crystal, space group, case, theory, remark, result
molybdenum disilicide, I4/mmm, "gallium incorporated on the silicon sublattice (Ga_Si), Δμi ≤ 0 and vacancy E_f ≥ 0 as the only bounds on the rich limits, no limits from other compounds", r²SCAN, not checked against measurements; may not be converged with the cell's size, "defect formation energy of dissolved Ga, Mo-rich chemical potentials, bulk Ga reference -0.24 eV; defect formation energy of dissolved Ga, Si-rich chemical potentials, bulk Ga reference 0.46 eV"
tantalum disilicide, P6₂22, "boron interstitial (Bᵢ), most favorable position, B surrounded by 4 Si and 4 Ta atoms, supplied by B₂H₆ decomposition with H₂ evolution", r²SCAN+rVV10 on rescaled r²SCAN geometries, not checked against measurements, solution energy E_sol excluding zero-point energy 1.63 eV; solution energy including r2SCAN zero-point energy 1.30 eV
Al₃Ru₂, I4/mmm, "molybdenum incorporated on the aluminum sublattice (Mo_Al), lowest of the nonequivalent sites, elemental-reference or zero-vacancy-energy bounds for the rich limits, equilibrium with other compounds disregarded", optB86b-vdW on r²SCAN geometries, not checked against measurements, "defect formation energy of dissolved Mo, Ru-rich chemical potentials, bulk Mo reference 0.09 eV; defect formation energy of dissolved Mo, Al-rich chemical potentials, bulk Mo reference 1.21 eV"
tantalum hemicarbide, P3̄m1, indium incorporated on the tantalum sublattice (In_Ta), PBEsol on r²SCAN geometries, not checked against measurements, "In impurity formation energy, referenced to bulk In and bulk Ta 3.33 eV"